DFT results

When CdSb2O6 (P-31m, No. 162) is calculated with DFT-r2SCAN, the electron Fröhlich parameter α_e is 1.37, the E_b (electron polaron) is 79 meV, the conduction-band polaron mass is 0.34 m_e, the hole–LO-phonon Fröhlich coupling α_h is 6.18 and the average longitudinal optical (LO) phonon energy is 57 meV. When Ag2GaAlSe4 (I-4, No. 82) is calculated with r²SCAN+rVV10 and r²SCAN, the electron Fröhlich parameter α_e is 0.322, the E_b (electron polaron) is 9.2 meV, the conduction-band polaron mass is 0.14 m_e, the hole–LO-phonon Fröhlich coupling α_h is 0.661, the polaron binding energy E_p (holes) is 19 meV and the average longitudinal optical (LO) phonon energy is 28 meV. When ZnTeO4 (Pbcn, No. 60) is calculated with DFT-r2SCAN, the electron Fröhlich parameter α_e is 1.45, the E_b (electron polaron) is 92 meV, the conduction-band polaron mass is 0.49 m_e, the hole–LO-phonon Fröhlich coupling α_h is 3.25, the polaron binding energy E_p (holes) is 208 meV and the average longitudinal optical (LO) phonon energy is 63 meV. We ran r²SCAN+rVV10 and r²SCAN on Mg3CdTe4 (P-43m, No. 215) and found that its electron Fröhlich parameter α_e is 0.533, its E_b (electron polaron) is 16 meV, its conduction-band polaron mass is 0.21 m_e, its hole–LO-phonon Fröhlich coupling α_h is 1.18, its polaron binding energy E_p (holes) is 35 meV and its polaron-renormalized hole effective mass is 1.2 m_e.